AlMo3 (Pm-3n), manganese at the molybdenum position (Mn_{Mo}); optB86b-vdW on r2SCAN geometries; local magnetic moment on Mn 0.77 μB